First-principles data

Formula	Space group	Case	Method	Result
Ta2W3MoN6	No. 8	neutral point defect Ta_{W} (site 3 of 3), supercell size: 36 atoms	hybrid DFT (HSE06)	density of states N(E) averaged over approximately EF ± 0.4 eV 0.369 states/eV per atom
In2TeSe	No. 187	-	HSE06+D3(BJ)	theoretical width of the largest electronic gap close to EF 0.704 eV; theoretical energy gap between occupied and unoccupied states 0.704 eV